Crystal; Symmetry; Case; Method; Remark; Result
monoclinic HfTeSe4; P2/m; two-dimensional crystal, 1 layer; rVV10; -; energy of cleavage 0.4 J/m^2
HfIrRhNi; Pmmm; neutral Ni-on-Ir antisite, 32-atom cell; r2SCAN+rVV10; -; DOS within ~0.4 eV of E_F 0.796 states/eV per atom
rhombohedral MnPdS2(10-10) surface; R-3m; 4.5 Å film; DFT-HSE06; -; "DOS within ~0.2 eV of E_F 0.252 states/eV per atom; spin polarization ratio near the Fermi energy -27.47 %; highest spin moment of any atom 3.943 Bohr magnetons"
Mn3FeCo4; P4/mmm; neutral Mn-on-Fe antisite, 32-atom cell; DFT-r2SCAN; -; "DOS within ~0.4 eV of E_F 0.696 states/eV per atom; spin polarization ratio near the Fermi energy 56.43 %; total spin magnetic moment of the cell 67.49 Bohr magnetons; highest spin moment of any atom 3.149 Bohr magnetons"
2H-niobium disulfide; -; Sc substitutional on Nb, 25% Sc; HSE06+D3(BJ); -; DOS within ~0.4 eV of E_F 0.522 states/eV per atom
cubic niobium monoxide (NbO); Pm-3m; -; WC; -; DOS within ~0.4 eV of E_F 0.405 states/eV per atom
orthorhombic LaYO3; Pnma; -; DFT (LDA); -; calculated min. direct gap 4.396 eV
rhombohedral SnHgSe2; R3m; -; r2SCAN+D3(BJ); -; mean atomic volume 30 Å3/atom
tetragonal Sr2Pd3ZnSi4; P-4m2; -; PET-OMat-S (machine-learned potential); -; formation enthalpy -0.6 eV/atom
tetragonal Ir3Ni(110) surface; P4/mmm; 5.7 Å film; DFT-r2SCAN; -; specific surface energy 3.1 J/m^2
hexagonal TiNiGe; P-62m; -; DFT (LDA); doubtful: it includes the strain energy of another functional's geometry; formation enthalpy -0.7 eV/atom
rhombohedral SrPbPt2F12; R-3m; -; DFT-r2SCAN; -; formation enthalpy -2.3 eV/atom
Ti2WPd3Ge3; Amm2; -; DFT-r2SCAN; -; "unit-cell parameter a 3.767 Å; unit cell dimension b 11.20 Å; c-axis lattice parameter 6.560 Å"
monoclinic MgIn2; C2/c; Cu substitutional on Mg, 1 in 8; DFT-PBEsol; -; DOS within ~0.4 eV of E_F 0.400 states/eV per atom
cubic VCr4Al; F-43m; -; BEEF-vdW; -; DOS within ~0.4 eV of E_F 0.667 states/eV per atom
monoclinic Hf2Co4Ga3(001) surface; C2/m; 7.8 Å film; DFT-PBEsol; -; "DOS within ~0.2 eV of E_F 0.728 states/eV per atom; highest spin moment of any atom 0.000 Bohr magnetons"